DFT results

Bi6MoO9Cl6 (space group C2/m) by r2SCAN+D4 => V/N 17.9 Å^3/atom
Al1 N4 Ta1 Ti2 (space group P6₃/mmc, No. 194) by PBEsol => V/N 9.4 Å^3/atom